Computed values

| crystal | symmetry | system | theory | remark | result |
|---|---|---|---|---|---|
| CrNi₅ | P6̄2m | - | HISS | - | net magnetization 1.24 Bohr magnetons per atom |
| AgSnBi | I4mm | (100) slab, 8.4 Å thick film | r²SCAN | - | workfunction 4.15 eV |
| ordered Zr₀.₅Ti₁.₅CSe | P3m1 | Seᵢ (q = 0) center, 32-atom supercell, elemental reference states | optB88-vdW | doubtful: it includes the strain energy of another functional's geometry | E_f 6.65 eV |
| IrNi₃Se₈ | P3̄m1 | freestanding sheet, layer count 1 | vdW-DF-cx | - | density of electronic states g(E) within roughly 0.2 eV on either side of the Fermi level 0.555 states/eV per atom |
| WPd4 | I4/m | (001) surface, 5.7 Å film | r²SCAN | - | workfunction 4.62 eV |
| Ti2RuNi2Al5 | P4/mmm | - | MACE-MPA-0 (machine-learned potential) | - | single-crystal elastic constant C44 109.2 GPa; Poisson's ratio from the Hill-averaged bulk and shear moduli 0.267; aggregate compressional wave velocity VP 6.927 km s⁻¹; transverse elastic wave velocity in the polycrystal 3.903 km s⁻¹; ΘD (elastic) 534.9 K |
| B11 TiAu | - | Co_Ti center, on 1 of 16 sublattice sites | r²SCAN | - | density of electronic states g(E) within roughly 0.4 eV on either side of the Fermi level 0.592 states/eV per atom; spin polarization near EF 2.90 %; total spin moment ms of the cell 3.088 μ_B; highest spin magnetic moment among all atomic sites 1.950 μ_B |
| MgBi₂ | C2/m | - | r²SCAN | - | atomic volume 29.1 A^3/atom |